{"formula": "PtCo5", "sg": "P4/mmm", "xc": "r2SCAN", "E_form [eV per atom]": -0.01}
{"formula": "PtPd7", "sg": "Fm-3m", "xc": "r2SCAN", "E_form [eV per atom]": -0.01}
{"formula": "β-zinc pyrovanadate", "sg": "C2/m", "xc": "r2SCAN", "E_form [eV per atom]": -2.22}
{"formula": "MnRh5Zn6", "sg": "Immm", "xc": "r2SCAN", "E_form [eV per atom]": -0.45}
{"formula": "Al4Zn3", "sg": "C2/m", "xc": "r2SCAN", "E_form [eV per atom]": 0.07}
{"formula": "IrRh5Fe2", "sg": "I4/mmm", "xc": "r2SCAN", "E_form [eV per atom]": -0.10}
{"formula": "Ru4YP3", "sg": "P4/mmm", "xc": "r2SCAN", "E_form [eV per atom]": -0.87}
{"formula": "AuPdY", "sg": "I4mm", "xc": "r2SCAN", "E_form [eV per atom]": -0.89}
{"formula": "Pt5Y", "sg": "P6/mmm", "xc": "r2SCAN", "E_form [eV per atom]": -0.74}
{"formula": "Cr3NdCs3O12", "sg": "C2/c", "xc": "r2SCAN", "E_form [eV per atom]": -2.33}
{"formula": "GaHfCo2", "sg": "Fm-3m", "xc": "r2SCAN", "E_form [eV per atom]": -0.46}
{"formula": "AlCu2Sc6", "sg": "Immm", "xc": "r2SCAN", "E_form [eV per atom]": -0.23}